Simulation summary

## diamond-cubic Ge (Fd-3m), Zr migration by the interstitial mechanism, path: the lowest for long-range travel, charge +2
GGA-PBEsol results
migration barrier: 1.59 eV